We ran GGA-PBEsol on SnGeSb4Se8 (Cm) and found that its calculated band-gap energy is 0.16 eV.

We ran GGA-PBEsol on half-Heusler LiMgAs (+1.5% strain applied along the [001] axis) and found that its calculated band-gap energy is 1.24 eV.

When Ga4Sn3Pb (I-42m) is calculated with revPBE+D3(BJ), the calculated band-gap energy is 0.00 eV.

We ran PBE+D3(BJ) on CuHgSBr (Pmma) (biaxially strained by +3% in the (100) plane) and found that its calculated band-gap energy is 0.52 eV.